Computed values

Task: estimate the PBEsol result for Si: silicon with 1 B and 2 Sb added, and 2 Si removed, structure d9a023.
Answer: energy from the start -0.16 eV